Relaxed structures from a DFT study of one Pb atom on free-standing monolayer 1T-SnS2 with one S vacancy in the upper face

They can include metastable forms and reference structures, such as a clean host or a free molecule. Learned potentials proposed many of the starting structures, and made any amorphous part.

A slab (PbS31Sn16), relaxed in r2SCAN+rVV10:
48
Lattice="14.6204 0 0 -7.3102 12.6617 0 0 0 17" pbc="T T F"
S 0.141 2.2 6.47
S 3.91 2.227 6.573
S 5.332 11.404 6.594
S -5.381 11.616 6.674
S 7.434 2.128 6.839
S 10.956 2.148 6.811
S -1.82 5.274 6.817
S 1.864 5.265 6.759
S 5.59 5.349 6.82
S -3.631 8.429 6.822
S 0.017 8.423 6.791
S 3.697 8.401 6.843
S -1.768 11.595 6.79
S 9.179 5.308 6.883
S 1.859 11.615 6.876
S 7.352 8.567 7.017
Sn 12.954 0.918 7.633
Sn 2.09 1.127 7.758
Sn 5.586 1.044 8.227
Sn 0.032 4.227 8.203
Sn 3.736 4.256 8.182
Sn -3.628 10.557 8.242
Sn 7.367 4.243 8.313
Sn 11.004 4.236 8.343
Sn -1.79 7.403 8.279
Sn 1.856 7.382 8.26
Sn 0.035 10.534 8.288
Sn 3.682 10.506 8.314
Sn 9.188 1.038 8.361
Sn 5.521 7.401 8.368
Sn 9.176 7.433 8.375
Sn 7.327 10.656 8.568
S 1.79 2.928 9.512
S 3.604 0.083 9.575
S 5.488 3.15 9.69
S 3.655 6.234 9.74
S 0.068 6.309 9.704
S -1.792 9.515 9.731
S 1.837 9.456 9.748
S 7.304 0.017 9.772
S 9.188 3.155 9.792
S -3.606 6.345 9.774
S 7.343 6.314 9.82
S -1.729 3.447 9.889
S 5.331 9.389 9.896
S -5.266 9.486 9.863
S 3.478 12.509 9.949
Pb 13.269 0.812 10.53

A slab (PbS31Sn16), relaxed in r2SCAN+rVV10:
48
Lattice="14.6204 0 0 -7.3102 12.6617 0 0 0 17" pbc="T T F"
S -5.482 11.468 6.469
S -0.105 2.369 6.591
S 7.278 8.188 6.571
S 5.432 11.539 6.669
S 3.685 2.126 6.809
S 5.43 5.187 6.837
S 9.141 5.173 6.82
S -1.89 5.287 6.842
S -3.689 8.441 6.759
S 3.609 8.422 6.788
S -0.032 8.462 6.79
S -1.84 11.627 6.816
S 1.798 11.618 6.82
S 7.311 2.085 6.881
S 1.813 5.272 6.875
S 11.046 2.038 7.013
Sn 1.622 1.012 7.634
Sn 7.234 10.315 7.754
Sn 5.415 7.328 8.226
Sn 9.121 7.325 8.182
Sn -3.672 10.546 8.202
Sn 3.639 10.551 8.239
Sn 5.469 1.041 8.341
Sn -0.059 4.247 8.312
Sn 7.295 4.187 8.312
Sn -1.852 7.389 8.261
Sn 1.789 7.391 8.288
Sn -0.011 10.536 8.278
Sn 9.153 1.024 8.372
Sn 3.609 4.213 8.359
Sn 10.953 4.206 8.367
Sn 12.868 1.014 8.562
S 8.943 9.674 9.51
S 5.574 9.528 9.572
S -0.046 6.369 9.747
S 7.287 6.361 9.689
S 10.875 6.406 9.74
S -1.888 9.475 9.704
S 1.82 9.483 9.73
S 5.442 3.154 9.79
S 9.101 3.171 9.819
S 3.667 6.355 9.77
S -0.019 12.638 9.772
S -1.849 3.374 9.893
S 1.777 3.423 9.948
S -3.47 12.463 9.887
S 3.532 12.506 9.86
Pb 1.37 0.792 10.531

A slab (PbS31Sn16), relaxed in r2SCAN+rVV10:
48
Lattice="14.6204 0 0 -7.3102 12.6617 0 0 0 17" pbc="T T F"
Pb 12.857 1.25 6.128
S 7.315 8.209 7.472
S -5.457 11.541 7.546
S 5.444 11.507 7.482
S 0.062 2.285 7.669
S 5.448 5.18 7.724
S -3.645 8.433 7.679
S -0.003 8.475 7.691
S 3.626 8.46 7.671
S -1.818 11.635 7.716
S 1.811 11.647 7.739
S 7.327 2.083 7.818
S 9.187 5.176 7.766
S -1.851 5.269 7.799
S 1.816 5.286 7.763
S 3.569 2.053 7.909
S 11.098 2.04 8.027
Sn 7.35 10.353 8.661
Sn 5.457 7.347 9.08
Sn 9.153 7.358 9.118
Sn -3.671 10.57 9.126
Sn 7.293 4.197 9.228
Sn -1.826 7.425 9.185
Sn 1.818 7.398 9.168
Sn -0.032 10.544 9.183
Sn 3.617 10.565 9.153
Sn 5.437 1.041 9.277
Sn 9.097 1 9.343
Sn 3.622 4.208 9.265
Sn -0.007 4.287 9.283
Sn 10.989 4.288 9.356
Sn 1.735 0.989 9.486
Sn 12.945 1.02 9.773
S 5.629 9.641 10.401
S 9.006 9.561 10.463
S 3.703 6.402 10.637
S 7.301 6.372 10.588
S -1.865 9.501 10.628
S 1.83 9.488 10.624
S 5.484 3.182 10.726
S 9.146 3.168 10.72
S -0.008 6.409 10.672
S 10.907 6.429 10.699
S -0.046 12.629 10.714
S 1.802 3.381 10.794
S -3.526 12.493 10.77
S 3.497 12.496 10.812
S -1.825 3.394 10.872

A slab (PbS31Sn16), relaxed in r2SCAN+rVV10:
48
Lattice="14.6204 0 0 -7.3102 12.6617 0 0 0 17" pbc="T T F"
Pb 14.222 0.243 6.012
S -5.626 11.686 7.469
S 3.823 2.215 7.634
S 7.307 8.241 7.62
S 0.09 2.229 7.661
S -3.653 8.34 7.719
S 5.438 11.479 7.67
S -1.728 11.664 7.721
S 7.436 2.094 7.845
S 9.221 5.181 7.843
S 5.486 5.274 7.787
S -0.01 8.456 7.841
S -1.825 5.265 7.9
S 1.817 5.319 7.861
S 3.614 8.437 7.857
S 1.845 11.618 7.899
S 11.196 1.984 8.134
Sn 1.985 1.193 8.913
Sn 7.277 10.34 8.892
Sn -3.656 10.563 9.12
Sn 5.541 1.065 9.204
Sn 5.461 7.347 9.248
Sn 9.165 7.338 9.198
Sn 7.343 4.206 9.3
Sn 3.681 4.262 9.253
Sn -1.846 7.41 9.29
Sn 1.816 7.398 9.324
Sn -0.022 10.566 9.291
Sn 9.191 1.045 9.427
Sn 11.005 4.191 9.425
Sn -0.013 4.31 9.417
Sn 3.576 10.527 9.415
Sn 12.932 0.985 9.859
S 8.996 9.559 10.545
S 3.547 0.094 10.556
S 5.591 9.543 10.642
S 1.848 3.066 10.654
S 5.46 3.141 10.706
S 7.327 6.374 10.701
S -1.906 9.55 10.701
S 7.241 0.006 10.769
S 3.677 6.324 10.771
S -3.693 6.401 10.767
S 0.005 6.414 10.821
S 1.764 9.461 10.82
S 9.142 3.172 10.858
S -1.794 3.359 10.988
S 3.518 12.542 10.987

A slab (PbS31Sn16), relaxed in r2SCAN+rVV10:
48
Lattice="14.6204 0 0 -7.3102 12.6617 0 0 0 17" pbc="T T F"
S 3.884 2.18 5.976
S 7.366 8.208 5.975
S -5.537 11.638 5.989
S 1.907 5.298 6.144
S 5.519 5.255 6.136
S -3.614 8.34 6.147
S 3.676 8.361 6.144
S -1.718 11.622 6.147
S 0.033 2.109 6.153
S 0.02 8.43 6.204
S 5.501 11.579 6.153
S 7.482 2.024 6.293
S -1.851 5.218 6.312
S 9.299 5.17 6.292
S 1.866 11.657 6.313
S 11.159 1.999 6.625
Sn 2.044 1.181 7.216
Sn 7.309 10.301 7.216
Sn -3.635 10.54 7.529
Sn 5.561 1.027 7.622
Sn 0.12 4.23 7.597
Sn 3.715 4.23 7.608
Sn 5.505 7.329 7.608
Sn 9.202 7.332 7.621
Sn 3.707 10.443 7.597
Sn 7.308 4.222 7.665
Sn -1.789 7.378 7.701
Sn 1.848 7.374 7.654
Sn 0.026 10.523 7.701
Sn 9.196 1.007 7.888
Sn 11.037 4.195 7.887
Pb 13.081 0.889 8.194
S 3.539 0.067 8.933
S 9.022 9.563 8.932
S 1.913 3.045 9.012
S 5.63 9.482 9.012
S 5.42 3.102 9.103
S 0.076 6.342 9.138
S 3.706 6.302 9.1
S 7.335 6.416 9.103
S 1.856 9.425 9.139
S -1.823 9.494 9.118
S -3.662 6.421 9.199
S -0.081 12.623 9.2
S 9.162 3.152 9.408
S -1.889 3.399 9.601
S 3.423 12.6 9.602
Sn 10.969 2.108 11.025

A slab (PbS31Sn16), relaxed in r2SCAN+rVV10:
48
Lattice="14.6204 0 0 -7.3102 12.6617 0 0 0 17" pbc="T T F"
S 5.427 11.297 6.428
S 0.241 2.462 6.595
S 7.321 8.167 6.633
S 10.794 2.21 6.761
S 3.64 8.412 6.809
S -5.497 11.585 6.767
S 7.239 2.103 6.932
S 5.443 5.186 6.886
S 9.134 5.224 6.882
S -1.842 5.29 6.916
S 1.884 5.34 6.901
S -3.649 8.446 6.862
S -0.005 8.479 6.864
S -1.851 11.634 6.903
S 1.798 11.646 6.854
S 3.542 2.053 7.089
Pb 12.979 1.011 7.583
Sn 7.331 10.299 7.793
Sn 3.66 10.544 8.188
Sn 9.11 1.078 8.335
Sn 10.956 4.215 8.35
Sn 0.059 4.275 8.32
Sn 5.466 7.335 8.251
Sn 9.17 7.335 8.3
Sn -1.828 7.409 8.347
Sn 1.826 7.414 8.341
Sn -3.689 10.572 8.326
Sn -0.027 10.556 8.342
Sn 3.641 4.228 8.437
Sn 7.287 4.201 8.373
Sn 5.421 1.043 8.456
Sn 1.684 1.075 8.617
S 9.004 9.526 9.637
S 5.633 9.672 9.558
S 9.153 3.159 9.823
S 10.938 6.329 9.816
S 0 6.37 9.802
S 3.719 6.425 9.82
S 7.299 6.364 9.762
S -1.854 9.498 9.803
S 1.877 9.524 9.751
S 0.013 12.659 9.823
S 5.49 3.192 9.895
S -1.804 3.33 9.931
S -3.61 12.543 9.931
S 3.533 12.541 9.85
S 1.818 3.401 9.953
Sn 13.17 0.862 10.572

A slab (PbS31Sn16), relaxed in r2SCAN+rVV10:
48
Lattice="14.6204 0 0 -7.3102 12.6617 0 0 0 17" pbc="T T F"
Sn 1.961 1.135 6.257
S 10.908 2.127 7.65
S 3.843 2.222 7.596
S 5.366 11.541 7.553
S 0.074 2.131 7.733
S 7.321 2.103 7.698
S -1.811 5.266 7.713
S 1.8 5.261 7.705
S 5.48 5.292 7.698
S 9.139 5.279 7.689
S -0.016 8.434 7.681
S 3.632 8.419 7.675
S 7.294 8.387 7.65
S -3.658 8.464 7.713
S -1.855 11.594 7.705
S 1.795 11.601 7.675
S -5.43 11.664 7.732
Sn 12.662 1.022 9.028
Sn 7.214 10.458 9.029
Sn 7.31 4.223 9.147
Sn 3.612 10.529 9.124
Sn 5.472 1.038 9.17
Sn 9.105 1.047 9.156
Sn 3.633 4.224 9.17
Sn 10.965 4.23 9.162
Sn 0.02 4.254 9.225
Sn -1.831 7.386 9.154
Sn 1.813 7.391 9.158
Sn 5.456 7.365 9.156
Sn 9.143 7.385 9.162
Sn -0.005 10.54 9.158
Sn -3.618 10.556 9.225
Pb 1.307 0.756 10.119
S 7.313 0.006 10.626
S -1.805 3.162 10.611
S 5.479 3.166 10.6
S 9.139 3.162 10.616
S 3.659 6.333 10.626
S 7.305 6.337 10.616
S 10.956 6.328 10.627
S -0.018 6.361 10.642
S -5.476 9.521 10.611
S -1.812 9.469 10.642
S 1.822 9.496 10.62
S 5.414 9.48 10.615
S 3.605 12.614 10.615
S 1.844 3.337 10.742
S -3.499 12.593 10.743

A slab (PbS31Sn16), relaxed in r2SCAN+rVV10:
48
Lattice="14.6204 0 0 -7.3102 12.6617 0 0 0 17" pbc="T T F"
Sn 1.927 3.125 6.141
S 7.277 8.128 7.462
S 5.423 11.465 7.508
S 0.003 2.327 7.554
S -3.669 8.407 7.63
S -5.505 11.512 7.555
S 9.136 5.146 7.723
S 1.845 5.226 7.739
S -1.844 5.272 7.729
S 3.605 8.382 7.667
S 0.01 8.452 7.661
S -1.833 11.631 7.699
S 1.801 11.608 7.695
S 11.026 2.033 7.847
S 7.268 2.053 7.81
S 5.39 5.124 7.79
S 3.518 2.071 7.949
Sn 7.282 10.279 8.625
Sn 5.447 7.311 9.113
Sn 9.145 7.308 9.095
Sn -1.852 7.387 9.114
Sn -3.704 10.536 9.082
Sn -0.019 10.532 9.145
Sn 3.667 10.539 9.084
Sn 9.157 1.013 9.24
Sn 7.301 4.155 9.24
Sn 10.973 4.186 9.236
Sn 1.808 7.471 9.212
Sn 5.504 0.953 9.334
Sn -0.043 4.234 9.251
Sn 12.822 0.957 9.381
Sn 3.626 4.182 9.404
Pb 1.541 0.917 9.627
S 5.595 9.529 10.434
S 8.982 9.527 10.429
S 7.288 6.319 10.596
S -0.009 6.387 10.603
S 10.914 6.353 10.62
S -1.868 9.455 10.565
S 1.845 9.523 10.625
S 9.133 3.132 10.705
S 3.665 6.396 10.668
S 3.585 12.511 10.709
S 0.049 12.594 10.696
S 5.478 3.102 10.759
S -1.84 3.324 10.756
S -3.489 12.437 10.759
S 1.758 3.444 10.86

A slab (PbS31Sn16), relaxed in r2SCAN+rVV10:
48
Lattice="14.6204 0 0 -7.3102 12.6617 0 0 0 17" pbc="T T F"
Pb 13.773 0.248 5.984
Sn 2.153 1.395 6.467
S -5.96 11.614 7.109
S -0.001 2.36 7.438
S 4.07 2.384 7.673
S 7.289 8.176 7.714
S 5.237 11.306 7.679
S -3.634 8.488 7.929
S -1.772 11.547 7.885
S 7.406 2.059 8.012
S 9.189 5.175 7.96
S -1.816 5.263 8.001
S 1.828 5.324 7.954
S 5.474 5.264 8.006
S 0.002 8.442 8.005
S 3.594 8.427 8.023
S 1.828 11.578 8.021
S 11.158 1.971 8.165
Sn 7.264 10.383 8.784
Sn 9.144 7.349 9.313
Sn 5.434 0.997 9.388
Sn 7.308 4.178 9.446
Sn 5.459 7.338 9.417
Sn -1.814 7.363 9.438
Sn 9.172 1.026 9.52
Sn 0.066 4.221 9.458
Sn 3.591 4.179 9.467
Sn 11.007 4.177 9.477
Sn 1.819 7.351 9.492
Sn -3.509 10.544 9.46
Sn 0.006 10.54 9.457
Sn 3.563 10.508 9.543
Sn 12.998 0.971 9.775
S 3.437 0.03 10.473
S 8.97 9.699 10.532
S 5.655 9.608 10.677
S 1.804 3.115 10.752
S 7.345 6.361 10.85
S 5.47 3.106 10.87
S 9.154 3.168 10.94
S -0.018 6.333 10.924
S 3.689 6.332 10.933
S 10.918 6.39 10.867
S -1.831 9.465 10.938
S -0.055 12.634 10.901
S -1.777 3.28 10.976
S 1.792 9.454 10.981
S 3.587 12.561 11.016

A slab (PbS31Sn16), relaxed in r2SCAN+rVV10:
48
Lattice="14.6204 0 0 -7.3102 12.6617 0 0 0 17" pbc="T T F"
S 5.451 11.453 6.471
S 0.072 2.357 6.589
S 7.311 8.177 6.572
S -5.464 11.526 6.67
S 10.904 2.112 6.806
S 5.447 5.161 6.818
S 9.159 5.174 6.834
S 1.858 5.274 6.839
S -3.641 8.411 6.786
S 3.659 8.429 6.759
S 0 8.451 6.787
S -1.83 11.606 6.819
S 1.809 11.614 6.816
S 7.278 2.071 6.879
S -1.844 5.259 6.871
S 3.541 2.025 7.013
Sn 12.968 0.999 7.632
Sn 7.355 10.303 7.757
Sn 5.467 7.312 8.181
Sn 9.174 7.315 8.223
Sn -3.671 10.54 8.238
Sn 3.64 10.534 8.205
Sn 9.119 1.028 8.339
Sn 0.027 4.235 8.309
Sn 7.294 4.174 8.309
Sn -1.82 7.379 8.283
Sn 1.82 7.377 8.257
Sn -0.022 10.524 8.276
Sn 5.435 1.012 8.372
Sn 3.635 4.193 8.365
Sn 10.98 4.2 8.355
Sn 1.718 1.003 8.563
S 5.646 9.659 9.512
S 9.016 9.514 9.572
S 7.302 6.348 9.686
S 0.014 6.358 9.743
S 3.714 6.393 9.738
S -1.852 9.47 9.727
S 1.855 9.462 9.703
S 9.147 3.142 9.787
S 5.488 3.159 9.816
S 10.923 6.342 9.767
S -0.013 12.626 9.771
S -1.809 3.41 9.946
S 1.819 3.362 9.891
S -3.564 12.494 9.859
S 3.44 12.452 9.888
Pb 13.221 0.784 10.529

A slab (PbS31Sn16), relaxed in r2SCAN+rVV10:
48
Lattice="14.6204 0 0 -7.3102 12.6617 0 0 0 17" pbc="T T F"
S 0.064 2.146 6.517
S 3.857 2.225 6.483
S -5.426 11.643 6.521
S 5.28 11.486 6.567
S 7.395 2.132 6.714
S -1.846 5.272 6.674
S 1.826 5.268 6.664
S 5.546 5.334 6.715
S -3.668 8.426 6.675
S -0.03 8.423 6.651
S 3.66 8.4 6.732
S -1.835 11.606 6.664
S 1.798 11.628 6.731
S 10.985 2.079 6.773
S 9.152 5.283 6.76
S 7.293 8.467 6.773
Sn 2.035 1.176 7.706
Sn 12.892 1.015 8.024
Sn 7.322 10.652 8.017
Sn 5.544 1.058 8.109
Sn -0.012 4.228 8.116
Sn 3.69 4.268 8.109
Sn -1.825 7.386 8.133
Sn 1.802 7.379 8.148
Sn -3.654 10.535 8.119
Sn -0.018 10.53 8.147
Sn 9.148 1.047 8.233
Sn 7.342 4.236 8.2
Sn 11.002 4.222 8.227
Sn 5.482 7.393 8.236
Sn 9.159 7.415 8.229
Sn 3.593 10.513 8.171
S 3.523 0.062 9.458
S 1.817 3.019 9.458
S 7.265 0.013 9.643
S 5.469 3.155 9.586
S -3.635 6.341 9.643
S 0.005 6.31 9.596
S 3.644 6.279 9.644
S -1.841 9.509 9.597
S 1.757 9.455 9.613
S 9.152 3.155 9.682
S -1.756 3.279 9.651
S 7.311 6.344 9.683
S -5.35 9.501 9.652
S 5.191 9.411 9.831
S 3.45 12.451 9.825
Pb 6.177 11.987 10.517

A slab (PbS31Sn16), relaxed in r2SCAN+rVV10:
48
Lattice="14.6204 0 0 -7.3102 12.6617 0 0 0 17" pbc="T T F"
Pb 12.852 1.169 6.159
S 0.25 2.483 7.089
S 10.704 2.183 7.427
S -5.474 11.424 7.428
S -1.857 5.312 7.502
S 9.093 5.27 7.549
S 1.903 5.41 7.548
S 7.243 8.288 7.457
S 7.244 2.067 7.642
S 5.439 5.239 7.598
S -3.663 8.43 7.581
S 0.03 8.497 7.606
S -1.793 11.606 7.594
S 3.587 2.057 7.679
S 3.692 8.591 7.701
S 1.923 11.59 7.729
S 5.621 12.015 8.242
Sn 7.4 10.328 8.768
Sn 0.017 4.23 8.873
Sn 10.972 4.179 8.937
Sn 7.275 4.188 9.048
Sn 9.164 7.317 9.025
Sn -1.832 7.385 9.034
Sn -3.652 10.573 9.015
Sn 1.644 1.049 9.08
Sn 5.411 1.042 9.121
Sn 9.124 1.05 9.114
Sn 3.616 4.21 9.075
Sn 5.449 7.344 9.066
Sn 1.814 7.398 9.087
Sn -0.035 10.55 9.114
Sn 3.608 10.558 9.347
S -1.796 3.121 10.351
S 9.068 9.51 10.446
S 9.166 3.183 10.481
S 1.76 3.371 10.512
S -0.045 6.283 10.451
S 7.318 6.33 10.493
S 10.952 6.263 10.479
S 3.67 6.362 10.547
S -1.882 9.472 10.52
S 5.624 9.549 10.514
S 7.282 0.002 10.555
S 5.461 3.185 10.556
S 1.751 9.432 10.639
S -3.643 12.561 10.555
Sn 13.247 0.623 10.659
S 3.416 12.599 10.841

A slab (PbS31Sn16), relaxed in r2SCAN+rVV10:
48
Lattice="14.6204 0 0 -7.3102 12.6617 0 0 0 17" pbc="T T F"
Sn 1.754 1.162 6.203
S -0.187 2.462 7.069
S 5.448 11.44 7.328
S 3.836 2.158 7.412
S 7.361 8.267 7.364
S 5.499 5.248 7.492
S 9.168 5.228 7.532
S 1.84 5.311 7.462
S -1.904 5.385 7.498
S 3.646 8.422 7.501
S -0.041 8.49 7.535
S 1.774 11.604 7.514
S 7.342 2.062 7.58
S 11.037 2.053 7.613
S -3.702 8.58 7.627
S -1.933 11.591 7.66
S -5.634 12.012 8.171
Sn 7.204 10.326 8.642
Sn -0.02 4.232 8.86
Sn 3.621 4.18 8.909
Sn 5.442 7.314 8.944
Sn 3.638 10.569 8.922
Sn 9.19 1.036 9.042
Sn 12.955 1.029 9.014
Sn 7.326 4.182 8.982
Sn 10.992 4.207 9.017
Sn 9.158 7.34 8.989
Sn -1.827 7.393 9.016
Sn 1.817 7.386 8.971
Sn 0.018 10.546 9.04
Sn 5.472 1.035 9.076
Sn -3.616 10.553 9.276
S 5.551 9.524 10.346
S 1.779 3.209 10.373
S 5.442 3.179 10.431
S 0.021 6.303 10.403
S 3.663 6.286 10.421
S 7.288 6.333 10.417
S 1.874 9.476 10.442
S 8.972 9.556 10.423
S 9.144 3.175 10.485
S -1.786 3.348 10.462
S 10.934 6.361 10.479
S 3.63 12.555 10.472
S 0.031 12.657 10.489
S -1.761 9.421 10.566
Pb 1.292 0.618 10.702
S -3.387 12.554 10.797

A slab (PbS31Sn16), relaxed in r2SCAN+rVV10:
48
Lattice="14.6204 0 0 -7.3102 12.6617 0 0 0 17" pbc="T T F"
Sn 1.99 0.912 6.169
S 10.743 2.226 7.367
S 5.377 11.601 7.418
S -0.026 2.134 7.465
S -1.806 5.271 7.586
S 9.058 5.35 7.631
S 0.016 8.421 7.591
S 3.655 8.404 7.61
S -5.351 11.495 7.57
S 1.79 11.599 7.571
S 7.184 2.112 7.678
S 1.847 5.257 7.656
S 5.433 5.273 7.728
S -3.658 8.445 7.671
S -1.833 11.622 7.708
S 7.289 8.557 7.808
S 3.548 2.043 7.93
Sn 12.567 1.103 8.547
Sn 9.085 1.051 9.014
Sn 10.928 4.258 8.99
Sn 3.654 10.549 9.003
Sn 0.018 4.249 9.098
Sn 7.279 4.24 9.136
Sn -1.826 7.382 9.066
Sn 1.819 7.408 9.085
Sn 0.016 10.526 9.087
Sn 5.474 7.422 9.17
Sn 9.132 7.416 9.17
Sn -3.595 10.522 9.205
Sn 5.506 0.992 9.273
Sn 3.604 4.273 9.265
Sn 7.26 10.651 9.363
Pb 1.634 0.89 9.807
S 12.821 2.947 10.309
S 11.075 0.07 10.352
S 9.166 3.146 10.492
S -0.036 6.349 10.538
S 10.989 6.252 10.543
S 1.841 9.523 10.523
S 5.467 3.155 10.637
S 7.307 6.325 10.625
S 3.64 6.397 10.619
S -1.763 9.437 10.578
S 5.275 9.475 10.65
S 0.117 12.655 10.6
S -5.328 9.419 10.686
S 1.742 3.461 10.775
S -3.384 12.479 10.831

A slab (PbS31Sn16), relaxed in r2SCAN+rVV10:
48
Lattice="14.6204 0 0 -7.3102 12.6617 0 0 0 17" pbc="T T F"
Sn 1.784 1.274 6.167
S 7.298 8.196 7.368
S 5.424 11.525 7.423
S -5.476 11.579 7.471
S -0.032 2.282 7.575
S 9.161 5.173 7.633
S 3.629 8.417 7.572
S -3.649 8.467 7.586
S -0.01 8.469 7.591
S 1.796 11.63 7.612
S 7.282 2.074 7.731
S 5.421 5.169 7.679
S -1.828 5.275 7.672
S 1.838 5.268 7.707
S -1.834 11.638 7.657
S 11.057 2.037 7.814
S 3.541 2.054 7.934
Sn 7.237 10.337 8.55
Sn 5.451 7.347 9.014
Sn 9.152 7.34 8.99
Sn 3.651 10.556 9.006
Sn 7.31 4.189 9.139
Sn -1.83 7.393 9.065
Sn 1.812 7.416 9.087
Sn 0.014 10.537 9.086
Sn -3.621 10.557 9.099
Sn 9.164 1.034 9.173
Sn 10.987 4.205 9.172
Sn 0.004 4.29 9.205
Sn 5.503 0.989 9.267
Sn 3.61 4.275 9.274
Sn 12.852 0.967 9.374
Pb 1.587 0.972 9.812
S 8.962 9.635 10.31
S 5.597 9.56 10.354
S 7.307 6.371 10.492
S 10.908 6.396 10.543
S -1.83 9.46 10.538
S 1.857 9.498 10.524
S 5.464 3.162 10.638
S 9.129 3.171 10.627
S -0.02 6.42 10.578
S 3.707 6.439 10.6
S 0.05 12.619 10.621
S -1.819 3.346 10.69
S 3.531 12.495 10.654
S 1.804 3.497 10.833
S -3.44 12.443 10.778

A slab (PbS31Sn16), relaxed in r2SCAN+rVV10:
48
Lattice="14.6204 0 0 -7.3102 12.6617 0 0 0 17" pbc="T T F"
Pb 7.003 12.511 6.095
S 0.093 2.165 7.505
S -5.407 11.705 7.501
S 3.859 2.259 7.567
S 5.248 11.507 7.697
S 7.381 2.133 7.823
S -1.867 5.289 7.804
S 1.774 5.302 7.789
S 5.51 5.374 7.823
S -3.69 8.446 7.803
S -0.053 8.442 7.825
S -1.858 11.594 7.788
S 9.116 5.295 7.862
S 3.605 8.467 7.901
S 1.798 11.598 7.9
S 11.026 2.068 7.979
S 7.276 8.562 7.979
Sn 2.004 1.187 8.744
Sn 5.512 1.073 9.195
Sn 3.658 4.284 9.196
Sn 7.303 4.248 9.31
Sn 10.948 4.216 9.335
Sn -0.063 4.283 9.278
Sn -1.867 7.395 9.276
Sn 1.782 7.395 9.306
Sn 9.098 7.42 9.335
Sn -3.66 10.513 9.276
Sn -0.043 10.555 9.305
Sn 9.13 1.058 9.362
Sn 5.454 7.425 9.363
Sn 3.54 10.517 9.448
Sn 12.83 0.977 9.563
Sn 7.235 10.67 9.562
S 3.458 0.076 10.509
S 1.769 3.004 10.508
S 5.418 3.16 10.683
S 10.936 6.345 10.747
S 7.206 0.034 10.758
S 9.094 3.178 10.804
S -1.798 3.358 10.833
S -0.026 6.339 10.754
S 3.605 6.272 10.759
S 7.273 6.334 10.804
S -5.329 9.473 10.833
S -1.861 9.517 10.752
S 1.722 9.467 10.829
S 5.308 9.434 10.905
S 3.481 12.588 10.905
